| compound | system | theory | remark | quadrupole coupling C_Q of ⁶⁷Zn [MHz] | field-gradient asymmetry η |
|---|---|---|---|---|---|
| amorphous InGaZnO<sub>4</sub> (a-InGaZnO<sub>4</sub>) | Zn atom (bonded to 5 O at 2.02 to 2.15 Å), defect-free, quenched sample 5 | r²SCAN | such values missed their lab check; a learned potential made the glass | 4.2 | 0.52 |